Crystal; System; Method; Remark; Result
unpassivated, adsorbate-free Si(001) surface, 2×1; "reaction SiHCl3(g) → SiCl3* + H* (dissociative adsorption; SiCl3 goes to the Ge atom and H to the Si atom) at the two atoms of one dimer (bare Si and bare Ge), cell cross-section 2.36 nm² parallel to the surface"; RPBE//r²SCAN+rVV10; not checked against measurements; "adsorption energy before reaction (negative if bound) 0.21 eV; reaction energy (from the separated reactants to the product) -1.15 eV"
Si(100)-(2×1) with H-Si-Si-H surface dimers; reaction Si-H* + AlMe2(OiPr) → Si-AlMe(OiPr)* + CH4 (ligand exchange on a hydrogen-ended surface), cell cross-section 1.18 nm² parallel to the surface; ωB97M-V//r²SCAN+rVV10 with a CCSD(T) cluster correction; not checked against measurements; "adsorption energy before reaction (negative if bound) -0.61 eV; reaction energy (from the separated reactants to the separated products) -0.85 eV; reaction energy (from the separated reactants to the adsorbed products, before desorption) -1.06 eV; desorption energy of the gaseous product 0.21 eV"
α-cristobalite SiO2(101) with 4.9 F per nm²; "etch step (*O)2SiF2 + ClF3(g) → (*O)SiF3 + *OClF2 (ClF3 breaking the Si-O back bond; once the site has reacted with 1 HF), 1.63 nm² cell"; rev-vdW-DF2//r²SCAN+rVV10; not checked against measurements; adsorption energy before reaction (negative if bound) -0.26 eV